First-principles data

Within r2SCAN, V10Ge6B (#162) is found to have a nearest neighbours (V–B) of 2.14 Å, a nearest neighbours (V–V) of 2.46 Å and a nearest neighbours (V–Ge) of 2.50 Å. C18H13NO (C2/c) was studied in r2SCAN+rVV10, where its elastic constant (C46) equals -2.7 GPa. Rb2Cu(SO4)2·6H2O (#14) was studied in HSE06, where its calculated band gap equals 4.54 eV. LiNpZrSe4 (#74) was studied in r2SCAN+rVV10, where its magnetisation equals 0.25 T and its spin polarisation at Fermi level equals 77 %. Within r2SCAN, Tl2AmP4O12 (#82) is found to have a distance to the next valence band of its spin of 0.05 eV. Within r2SCAN, Ti3PtZn2 (#99) is found to have a states at Fermi level with spin-orbit coupling of 0.53 per eV per atom and a cohesive energy with spin-orbit coupling of 4.13 eV/atom. Sr2Pd2Cu (C2/c) was studied in r2SCAN, where its absorption of a small sphere in water (400 to 700 nm) equals 24 μm²/μm³ and its absorption of a small sphere in water (700 to 1350 nm) equals 7.9 μm²/μm³. Li4Zn(PO4)2 (#14) was studied in r2SCAN, where its hole mass (at 3° from c) equals 5.6 m_e, its hole mass (at 3° from the normal to the bc plane) equals 13 m_e and its hole mass (along b) equals 14 m_e.